{"compound": "HfTiSe4", "space_group": "C2/m", "method": "r2SCAN+rVV10", "single-layer thickness (outermost atoms, center to center) [angstrom]": 3.12, "strain ε of the layer when freed from the bulk [%]": 0.0, "bulk interlayer spacing [angstrom]": 6.14, "distance of closest approach between atoms of different layers [angstrom]": 3.66}
{"compound": "Bi₃PoCl₇", "space_group": "P3m1, #156", "method": "r2SCAN+rVV10", "single-layer thickness (outermost atoms, center to center) [angstrom]": 3.72, "strain ε of the layer when freed from the bulk [%]": 0.6, "bulk interlayer spacing [angstrom]": 6.29, "distance of closest approach between atoms of different layers [angstrom]": 3.63}
{"compound": "NbWSeS3", "space_group": "Pm", "method": "r2SCAN+rVV10", "single-layer thickness (outermost atoms, center to center) [angstrom]": 3.25, "strain ε of the layer when freed from the bulk [%]": 0.0, "bulk interlayer spacing [angstrom]": 6.19, "distance of closest approach between atoms of different layers [angstrom]": 3.52}
{"compound": "ZrGeF₆", "space_group": "P2/c, #13", "method": "r2SCAN+rVV10", "single-layer thickness (outermost atoms, center to center) [angstrom]": 4.13, "bulk interlayer spacing [angstrom]": 5.19, "distance of closest approach between atoms of different layers [angstrom]": 2.85}
{"compound": "VTiSe₄", "space_group": "P2/m, #10", "method": "r2SCAN+rVV10", "single-layer thickness (outermost atoms, center to center) [angstrom]": 3.11, "bulk interlayer spacing [angstrom]": 6.09, "distance of closest approach between atoms of different layers [angstrom]": 3.62}
{"compound": "InSeBr", "space_group": "C2/m, #12", "method": "r2SCAN+rVV10", "single-layer thickness (outermost atoms, center to center) [angstrom]": 3.57, "bulk interlayer spacing [angstrom]": 6.23, "distance of closest approach between atoms of different layers [angstrom]": 3.79}
{"compound": "V₃Cl₈", "space_group": "C2/m, #12", "method": "r2SCAN+U+rVV10", "single-layer thickness (outermost atoms, center to center) [angstrom]": 2.83, "bulk interlayer spacing [angstrom]": 5.70, "distance of closest approach between atoms of different layers [angstrom]": 3.56}
{"compound": "P₂Se₃", "space_group": "P2₁/c, #14", "method": "r2SCAN+rVV10", "single-layer thickness (outermost atoms, center to center) [angstrom]": 2.68, "bulk interlayer spacing [angstrom]": 4.98, "distance of closest approach between atoms of different layers [angstrom]": 3.39}
{"compound": "ordered Sn₀.₅Ge₀.₅S", "space_group": "Pmc2₁, #26", "method": "r2SCAN+rVV10", "single-layer thickness (outermost atoms, center to center) [angstrom]": 2.78, "bulk interlayer spacing [angstrom]": 5.40, "distance of closest approach between atoms of different layers [angstrom]": 3.26}
{"compound": "ordered Hg₀.₅Cd₀.₅S", "space_group": "P2₁/m, #11", "method": "r2SCAN+rVV10", "single-layer thickness (outermost atoms, center to center) [angstrom]": 6.54, "bulk interlayer spacing [angstrom]": 7.76, "distance of closest approach between atoms of different layers [angstrom]": 3.18}
{"compound": "C₁₄H₆Ag₂N₂NiO₁₀", "space_group": "P1̄, #2", "method": "r2SCAN+rVV10", "single-layer thickness (outermost atoms, center to center) [angstrom]": 11.79, "bulk interlayer spacing [angstrom]": 8.28, "distance of closest approach between atoms of different layers [angstrom]": 1.92}
{"compound": "As₂O₃", "space_group": "P2₁, #4", "system": "layer: kind 2 of 2", "method": "r2SCAN+rVV10", "single-layer thickness (outermost atoms, center to center) [angstrom]": 2.11, "bulk interlayer spacing [angstrom]": 4.31, "distance of closest approach between atoms of different layers [angstrom]": 2.89}
{"compound": "IrRhBa₂Si₂", "space_group": "P4̄m2, #115", "method": "r2SCAN+rVV10", "single-layer thickness (outermost atoms, center to center) [angstrom]": 5.67, "strain ε of the layer when freed from the bulk [%]": 0.0, "bulk interlayer spacing [angstrom]": 9.81, "distance of closest approach between atoms of different layers [angstrom]": 4.98}
{"compound": "ZnAs₂O₄", "space_group": "P2₁/c, #14", "method": "r2SCAN+rVV10", "single-layer thickness (outermost atoms, center to center) [angstrom]": 5.74, "bulk interlayer spacing [angstrom]": 8.73, "distance of closest approach between atoms of different layers [angstrom]": 3.16}
{"compound": "C6H4Cl2N2NiO", "space_group": "P2/c", "method": "r2SCAN+rVV10", "single-layer thickness (outermost atoms, center to center) [angstrom]": 11.00, "bulk interlayer spacing [angstrom]": 8.86, "distance of closest approach between atoms of different layers [angstrom]": 2.34}
{"compound": "AlSiAsSe", "space_group": "P3m1, #156", "method": "r2SCAN+rVV10", "single-layer thickness (outermost atoms, center to center) [angstrom]": 4.64, "strain ε of the layer when freed from the bulk [%]": -0.2, "bulk interlayer spacing [angstrom]": 8.02, "distance of closest approach between atoms of different layers [angstrom]": 4.01}